Task: estimate the DFT-PBEsol result for RbCdIrIBr3Cl2 (space group P1, triclinic).
Answer: mean electronic relative permittivity 3.796 and long-wavelength refractive index (mean over directions) 1.948

Q: What does DFT (LDA) give for ordered Mg0.75Cd0.25O (space group Pmmm, orthorhombic)?
A: The mean electronic relative permittivity is 3.872 and the long-wavelength refractive index (mean over directions) is 1.968.